Computed values

rev-vdW-DF2 predicts that the reaction Ru(Me-amd)2(CO)2* → Ru(Me-amd)(CO)2* + Me-amd* on Ru(0001) precovered with 10.1 H per nm² (1.59 nm² cell, Me-amd: N,N'-dimethylacetamidinate) (remark: the search may have missed a lower arrangement of the layer) has a Ru-N distance in the transition state (breaking bond) of 2.89 Å, a magnitude of the transition state's imaginary frequency (rigid slab) of 99 cm-1, a net Bader charge on the adsorbate in the transition state of -0.73 e and a zero-point correction to the forward barrier of -0.06 eV.